Computed values

Within LAK, tetragonal Sn2LaKO6 (P4/mmm, No. 123) is found to have a calculated band gap of 2.82 eV.